| Formula | Space group | System | Method | Volume [Å³ per atom] |
|---|---|---|---|---|
| CdHgSe2 | P3m1 | +0.5% biaxial strain in the (0001) plane | r2SCAN meta-GGA | 29.5 |
| Ag3Cu3Sn2 | Pm | under biaxial strain of -2% in the (001) plane | DFT (PBEsol) | 15.9 |